Computed values

PBEsol run on Sc2GaSb (space group Cmcm) finished: bulk modulus = 73 GPa
PBEsol run on CdMnS2 (space group Cm, #8) finished: lattice constant a = 6.829 Å, lattice constant b = 4.008 Å, lattice constant c = 6.909 Å, density = 4.305 g/cm³, mean distance to the nearest neighbour = 2.391 Å, β of the conventional cell = 109.2 °